| Formula | Symmetry | System | Method | Density of states within about 0.2 eV of the Fermi level [states/eV per atom] |
|---|---|---|---|---|
| AlNbTiC | P-6m2, hexagonal | +3% uniaxial strain along [0001] | WC | 0.343 |